Computed values

compound  case  theory  remark  result
amorphous SiO2 with 4.1 OH per nm², carrying the product of Ru(chd)(CO)3 → Ru(chd)(CO)2* + CO  reaction Ru(chd)(CO)2* + H2 → Ru(chd)(CO)2(H2) (which leaves the surface), 1.45 nm² cell  r2SCAN+rVV10  not checked against measurements; a higher saddle may lie on the way; one patch of a glass that a learned potential made; the precursor's own reaction is doubtful; the slab has a lower form  activation barrier from the adsorbed state 0.18 eV; E$_{TS}$ relative to the separated reactants 0.17 eV; maximum barrier from a local minimum on the reaction path 0.24 eV
otherwise H-passivated Si(110) surface  reaction AsCl3(g) → AsCl2* + Cl* (dissociative adsorption) at two bonded surface atoms (bare Si and bare Si), 1.25 nm² simulation cell  r2SCAN+rVV10  this method missed its lab check on barriers; no saddle was found; the barrier from the intact adsorbed state is unknown  barrier height with respect to the start of the path 0.00 eV